First-principles data

Calculations on antiperovskite InLa3O (under an applied pressure of 1.5 GPa) with r²SCAN yield a computed bandgap energy of 0.00 eV. When InLa3O (perovskite, Pm-3m) at ambient pressure is measured, the band gap is 0 eV (a metal, no gap).

With GW (G₀W₀@PBEsol), we obtain for Ag2NaLiZn2Se4 (C222) a computed bandgap energy of 1.93 eV.

With optB88-vdW, we obtain for ordered Na1.5Li0.5SrO2 (Cm, monoclinic) (ε_biax = -1% in the (100) plane) a computed bandgap energy of 2.92 eV.

With HSE06, we obtain for ZnPbBaO2Br2 (Cm, monoclinic) a computed bandgap energy of 3.93 eV.